Computed values

GaIn2Mg(110) (space group I-4m2), film thickness 6.6 Å; DFT-PBEsol (remark: doubtful); work function Φ 4.06 eV
Zn5Pd6Fe(100) (space group C2/m), film thickness 6.5 Å; HISS; work function Φ 4.62 eV